DFT results

β-gallium oxide hydroxide (No. 31) / r²SCAN+rVV10 / net magnetic moment μ: 0.00 Bohr magnetons per atom
tetragonal Sc2Sr3O5Br2 (No. 139) / DFT-r2SCAN / net magnetic moment μ: 0.00 Bohr magnetons per atom
hexagonal MnTiGe (No. 189) / DFT-r2SCAN / net magnetic moment μ: 0.86 Bohr magnetons per atom
YW7S16 (R3m) / HSE06+D3 (remark: the magnetic order is undecided) / net magnetic moment μ: 0.00 Bohr magnetons per atom
rhombohedral NbCaN2 (No. 166) / DFT-r2SCAN / net magnetic moment μ: 0.00 Bohr magnetons per atom
stillwellite-type BaBAsO5 / r²SCAN+rVV10 / net magnetic moment μ: 0.00 Bohr magnetons per atom
orthorhombic Y2Ra2O5 (No. 55) / DFT-r2SCAN / net magnetic moment μ: 0.00 Bohr magnetons per atom
triclinic Cd3Pd(H2PO3)8·4H2O (No. 1) / r²SCAN+rVV10 (remark: the magnetic order is undecided) / net magnetic moment μ: 0.03 Bohr magnetons per atom
GdCuGa2 (Cmcm) / DFT-r2SCAN / net magnetic moment μ: 1.83 Bohr magnetons per atom
monoclinic GaY15Ge16O56 (No. 8) / DFT-r2SCAN / net magnetic moment μ: 0.00 Bohr magnetons per atom
hexagonal Bi3Ga3Zr10 (No. 189) / DFT-r2SCAN / net magnetic moment μ: 0.00 Bohr magnetons per atom
tetragonal NbCsN2 (No. 122) / r²SCAN+rVV10 / net magnetic moment μ: 0.00 Bohr magnetons per atom
cubic Zr3Mg3N (No. 227) / r²SCAN+rVV10 (remark: the magnetic order is undecided) / net magnetic moment μ: 0.14 Bohr magnetons per atom
monoclinic CdAg2GeTe3Se (No. 8) / HSE06+D3 / net magnetic moment μ: 0.00 Bohr magnetons per atom
FeVO4 (Cc) / DFT-r2SCAN / net magnetic moment μ: 0.00 Bohr magnetons per atom
BaAuSn3 (I4mm) / DFT (LDA) / net magnetic moment μ: 0.00 Bohr magnetons per atom
BaGa2B2O7 (Cmcm) / DFT-HSE06 / net magnetic moment μ: 0.00 Bohr magnetons per atom
RbBaAg2Te4 (I4mm) / DFT-r2SCAN / net magnetic moment μ: 0.00 Bohr magnetons per atom
β-La2WO6 (P212121) / DFT-r2SCAN / net magnetic moment μ: 0.00 Bohr magnetons per atom
tetragonal Pd5TbSb (No. 123) / DFT-r2SCAN (remark: 4f moments left out) / net magnetic moment μ: 0.00 Bohr magnetons per atom
Ni7Si (Fm-3m) / DFT-r2SCAN / net magnetic moment μ: 0.46 Bohr magnetons per atom
NiC8O2N6H12S2 (P21/c) / r²SCAN+rVV10 / net magnetic moment μ: 0.00 Bohr magnetons per atom
orthorhombic calcium orthoplumbate (No. 55) / DFT-HSE06 / net magnetic moment μ: 0.00 Bohr magnetons per atom
hexagonal InRhHo (No. 189) / DFT-r2SCAN (remark: 4f moments left out) / net magnetic moment μ: 0.00 Bohr magnetons per atom
Zr2Ni2Pb (Cmmm) / DFT-r2SCAN / net magnetic moment μ: 0.00 Bohr magnetons per atom
tetragonal Ru5TaZr2B2 (No. 127) / DFT-r2SCAN / net magnetic moment μ: 0.00 Bohr magnetons per atom
K3Mg2Cl7 (I4/mmm) / r²SCAN+rVV10 / net magnetic moment μ: 0.00 Bohr magnetons per atom
tetragonal Ag5Cu (No. 123) / DFT-r2SCAN / net magnetic moment μ: 0.00 Bohr magnetons per atom
monoclinic CoTa2Si2 (No. 12) / DFT-r2SCAN / net magnetic moment μ: 0.00 Bohr magnetons per atom
trigonal ordered Mg0.2Zn0.8Te (No. 156) / DFT-HSE06 / net magnetic moment μ: 0.00 Bohr magnetons per atom
ZrCuSi2 (P4/nmm) / DFT-r2SCAN / net magnetic moment μ: 0.00 Bohr magnetons per atom
orthorhombic AlIr3Y3 (No. 63) / DFT-r2SCAN / net magnetic moment μ: 0.00 Bohr magnetons per atom